Calculated properties

Within HSE06 + spin-orbit coupling, the In0.3125Al0.6875As0.6875P0.3125–indium phosphide heterointerface grown on In0.75Al0.25As0.1875P0.8125(001) is found to have an electron barrier from the first layer into the second of -0.450 eV, a hole barrier from the first layer into the second of 0.00954 eV, a computed first layer's gap of 1.84 eV and a computed second layer's gap of 1.40 eV.

Within HSE06 + spin-orbit coupling, the In0.1875Al0.125Ga0.6875As0.625P0.375–Al0.75Ga0.25As0.875P0.125 heterointerface grown on GaAs(001) is found to have an electron barrier from the first layer into the second of 0.0474 eV, a hole barrier from the first layer into the second of 0.262 eV, a computed first layer's gap of 1.64 eV and a computed second layer's gap of 1.95 eV.

In0.125Al0.3125Ga0.5625As0.375P0.625/Al0.0625Ga0.9375P0.875Sb0.125 on GaAs(001) was studied in HSE06 + spin-orbit coupling, where its electron barrier from the first layer into the second equals -0.0909 eV, its hole barrier from the first layer into the second equals -0.291 eV, its computed first layer's gap equals 1.90 eV and its computed second layer's gap equals 1.51 eV.

Within HSE06 + spin-orbit coupling, the indium phosphide–zinc selenide heterointerface grown on In0.75Ga0.25P(110) (remark: this method failed a lab check: barrier for electrons) is found to have an electron barrier from the first layer into the second of 0.128 eV.